We ran r²SCAN on a neutral H vacancy (site 1 of 2) in LiHS (Pmc21) (24-atom cell) and found that its mean outward displacement of first-shell atoms from the defect site is 0.085 angstrom and its maximum atomic displacement in the host lattice is 0.090 angstrom.

When P substituting for Se (site 1 of 5) in SnSSe (P3m1) (6.67% P) is calculated with r2SCAN+D3(BJ), the unit-cell parameter a is 3.730 angstrom, the unit cell dimension c is 30.53 angstrom, the average nearest-neighbor distance at the 3-coordinate dopant site is 2.606 angstrom and the change in cell volume per atom is -0.307 %.

When a Pt atom occupying a Co lattice site in TiMoCo (Ima2) (1 in 8) is calculated with r²SCAN (remark: doubtful: it includes the strain energy of another functional's geometry), the substitution energy E_sub is -0.82 eV.

We ran BLYP on a neutral P vacancy (next to 3 Al and 1 Ga) in InGa2Al3P6 (P31m) (36-atom cell, from the pure elements) (remark: doubtful: it includes the strain energy of another functional's geometry) and found that its formation energy E_f is 3.95 eV.

We ran HSE06@PBE on the (111) surface of cubic strontium difluoride (13.3 Å film) and found that its ionization potential is 9.53 eV. In the lab, SrF2 (Fm-3m) shows an ionisation energy of 10.96 eV (printed as work function, Fermi energy plus half the gap).

When a 2D sheet of beta-gallium monoselenide (3 layers) is calculated with HSE06@PBE, the EA is 3.70 eV. In the lab, GaSe (phase not stated) shows an electron affinity of 3.35 eV.

We ran r²SCAN on ordered Mg0.5Zn0.5S0.5Se0.5 (P3m1) and found that its volume per atom is 22.8 Å3/atom.

We ran PBE on the (11-20) surface of ordered Cs0.25K0.75Cl (R-3m) (6.9 Å film) and found that its mean NN distance is 3.171 angstrom, its height difference between the highest and lowest nuclei in the film is 5.023 angstrom and its minimum interatomic distance is 3.097 angstrom.

We ran PBE on silver pertechnetate (AgTcO4) (I4_1/a) and found that its calculated minimum direct energy gap is 1.326 eV.

We ran revPBE+D3(BJ) on a neutral Te vacancy (site 3 of 4) in BiSb3Se2Te4 (Cm) (30-atom cell, from the pure elements) (remark: doubtful: it includes the strain energy of another functional's geometry) and found that its formation energy E_f is 2.01 eV.

We ran LDA on ordered HgS0.5Te0.5 (R3m) and found that its unit-cell parameter a is 4.340 angstrom and its unit cell dimension c is 21.38 angstrom.

When ordered In0.25Ga0.75As0.5Sb0.5 (Fmm2) is calculated with PET-MAD-S 1.6 (machine-learned potential), the Hill shear modulus is 31.21 GPa, the VRH Young's modulus is 78.31 GPa, the max. Γ phonon freq. (computed cell) is 238.3 cm^-1, the mixing energy relative to In2AsSb and Ga2AsSb in the P-4m2 structure is 10.68 meV atom⁻¹, the Voigt-Reuss-Hill Poisson ratio ν_VRH is 0.254 and the empirically predicted hardness H_V is 4.713 GPa.

When the (100) surface of ordered In0.4Al0.6P0.8As0.2 (Imm2) (8.0 Å film) is calculated with PBE, the calculated minimum direct energy gap is 1.419 eV.

We ran PBEsol on a neutral Ge vacancy (site 2 of 3) in ordered Si0.5Ge0.5 (Cm) (32-atom cell) and found that its mean outward displacement of first-shell atoms from the defect site is -0.215 angstrom and its maximum atomic displacement in the host lattice is 0.360 angstrom.

When the (100) surface of Sr2NiMoO6 (I4/m) (11.1 Å film) is calculated with PBE (remark: not the ground state), the maximum local spin moment is 1.469 μB.

When the (110) surface of rutile-type silicon(IV) oxide (8.9 Å film) is calculated with PBE (remark: doubtful: it includes the strain energy of another functional's geometry), the surface energy γ is 1.18 J/m². Measurements on SiO2 (amorphous, fused silica) find a mean surface energy of 0.3 J/m² (approximate, solid-vapour).

When the (010) surface of ordered Ga0.4Al0.6P0.4As0.6 (Cm) (7.9 Å film) is calculated with LDA, the ionization potential is 5.42 eV.

When a (11-20) film of AlCu (about 8 Å thick, with Sn for the outermost Al) is calculated with vdW-DF-cx (remark: doubtful), the N(E) within ~0.2 eV of E_F is 0.340 states/eV per atom.

When a neutral Si-on-N antisite (next to 3 Si) in Ge3Si3N8 (P-6) (28-atom cell, from the pure elements) is calculated with PBEsol, the formation energy E_f is 7.32 eV.

We ran PBE on the (11-20) surface of CrMnTe2 (R3m) (8.9 Å film) and found that its surface energy γ is 0.27 J/m².

When the (100) surface of TaVO4 (Cmmm) (6.6 Å film) is calculated with vdW-DF, the WF is 4.44 eV.

When Li2N2SO5 (C2) is calculated with HSE06, the calculated band gap E_g is 2.56 eV.

When Sn2SiGeO8 (Immm) is calculated with PBEsol+D3(BJ), the E_form is -2.05 eV atom⁻¹.

When ordered Hf0.25Zr0.75SiSe0.5S0.5 (I4mm) is calculated with PET-OMAD-S (machine-learned potential), the transverse wave speed c_T in a polycrystalline solid is 3.486 km/s and the Debye temperature (elastic) is 445.7 K.